With DFT-r2SCAN, we obtain for Zr₃BN [Cmcm] a shear modulus G of 92.6 GPa, a Young's modulus E of 236 GPa, a Poisson's ratio σ of 0.28, a crystallographic density Dx of 6.60 g/cm^3, a K of 175 GPa and a universal anisotropy of 0.10.